Simulation summary

| formula | space group | functional | volume [Å³/atom] |
|---|---|---|---|
| SrPtAlGaSi | C2, no. 5 | PET-OMat-S (machine-learned potential) | 20.1 |